## tetragonal BiSn2Ga2 (No. 139)
rSCAN results
DOS near E_F (about ±0.4 eV): 0.520 states/eV per atom

## TiSi2C3 (P3m1)
MGGAC results
calculated widest band gap in the vicinity of the Fermi level: 1.652 eV
calculated HOMO-LUMO gap: 1.652 eV

## ScIn2GaN4 (Cm), (010) surface, 8.0 Å film
r2SCAN+D3(BJ)-ATM results
calculated electronic band gap: 0.00 eV

## CsRb3Au4 (R-3m)
PET-OMat-S (machine-learned potential) results
formation energy per atom: -0.30 eV per atom

## MgZrO3 (R-3)
r2SCAN+D3(BJ)-ATM results
cell volume per atom: 11.5 Å^3/atom

## trigonal PtZrSe2Te2 (No. 164), neutral point defect H_i, 24 atoms per supercell
r2SCAN+D3(BJ) results
DOS near E_F (about ±0.4 eV): 0.208 states/eV per atom

## α-cristobalite GeO2, (101) slab, 8.2 Å slab
r²SCAN results
electron affinity (EA): 4.85 eV

## orthorhombic AgNO3 (No. 18), (001) slab, 15.3 Å slab
PBEsol results
E_vac − E_VBM: 6.33 eV

## K5CoSeO2 (P4/mmm)
PBEsol results
max. atomic spin moment m_s: 1.644 μB

## In3GaPSb3 (Cm), (010) surface, 8.8 Å film
r²SCAN results
surface energy per unit area: 0.47 J/m2

## orthorhombic AlZnZr2 (No. 38), (010) slab, 6.7 Å slab
r2SCAN+rVV10+SOC results
calculated electronic band gap: 0.00 eV

## monoclinic Bi2Se3O10 (No. 15), point defect Te_Se (4-fold site), 1 out of 6
PBE0 results
calculated widest band gap in the vicinity of the Fermi level: 4.871 eV
calculated HOMO-LUMO gap: 4.871 eV

## orthorhombic CdPb2S3 (No. 63)
PBEsol results
formation energy per atom: -0.53 eV per atom

## Cd4ZnS4Te (I-4m2), (100) surface, 8.3 Å film
HSE06 results
calculated electronic band gap: 1.78 eV

## monoclinic TiHf2GeO8 (No. 10)
r²SCAN results
unit-cell parameter a: 4.674 Å
unit-cell parameter b: 3.078 Å
lattice parameter c: 9.352 Å

## triclinic MnAsSeS3 (No. 2)
r2SCAN+rVV10 results
magnetic moment: 0.38 μB per atom

## orthorhombic TaMnBa4O8 (No. 65), neutral point defect H_i, 28-atom supercell, referenced to the pure elements
r²SCAN results
ΔE_f: 0.39 eV

## hexagonal Sn3Pt2Sc3 (No. 189)
PET-OMat-S (machine-learned potential) results
cell volume per atom: 20.8 Å^3/atom

## tetragonal AgYTe2 (No. 113)
LDA results
formation energy per atom: -0.91 eV per atom

## tetragonal Al3ZnBa (No. 119), (100) slab, 11.2 Å slab
r2SCAN+SOC results
remark: doubtful: it includes the strain energy of another functional's geometry
surface energy per unit area: 0.86 J/m2

## monoclinic Zn6CdS7 (No. 5), neutral point defect V_Zn (site 3 of 3), 28 atoms per supercell
DD-RSH-CAM results
remark: doubtful: the moment doesn't fit the electron count, so bands are partly filled on this k-mesh
calculated widest band gap in the vicinity of the Fermi level: 2.790 eV
calculated HOMO-LUMO gap: 0.000 eV
M_tot per cell: 1 μB
max. atomic spin moment m_s: 0.385 μB

## Th3P4-type Hf3N4, point defect Ni_Hf, 1 out of 12
r²SCAN results
unit-cell parameter a: 6.702 Å
average of the 8 shortest interatomic distances from the doping site: 2.334 Å
relative change in volume per atom: -0.220 %

## monoclinic Ni4Pt2Co3 (No. 12)
PBEsol results
remark: without LO-TO splitting
highest phonon wavenumber at q = 0 (without LO–TO splitting): 254 cm^-1

## Nb8B4Sn2SeS (Imm2)
r²SCAN results
cell volume per atom: 15.6 Å^3/atom

## monoclinic Ru2V5 (No. 12)
r²SCAN results
DOS near E_F (about ±0.2 eV): 0.621 states/eV per atom

## orthorhombic ZnSn3O4 (No. 38), nanosheet, 2 monolayers
HISS results
electron effective mass: 0.64 m0

## monoclinic PdFe2Nb8Sb4 (No. 5), point defect Ti_Nb, 1 out of 16
r2SCAN+SOC results
DOS near E_F (about ±0.4 eV): 0.700 states/eV per atom

## MgCd3Te4 (I-42m), neutral O interstitial, 40-atom cell, from the pure elements
r2SCAN+D4 results
ΔE_f: -0.86 eV

## tetragonal GaInCu4TiSc (No. 123)
PET-OMat-S (machine-learned potential) results
E_mix (ref. ScTiCu4In2 and ScTiCu4Ga2, both P4/mmm): 19.58 meV per atom

## tetragonal Ag3PdBa2Sb4 (No. 115), point defect Pb_Ag (4-fold site), 1 out of 12
r²SCAN results
substitutional energy: 0.77 eV

## trigonal Ni6ScSi6 (No. 162), point defect Co_Ni, 1 out of 18
PET-OMat-S (machine-learned potential) results
substitutional energy: -0.07 eV

## Ca2FeReO6 (P21/c), (010) surface, 11.1 Å film
vdW-DF2 results
remark: doubtful
vacuum work function: 4.74 eV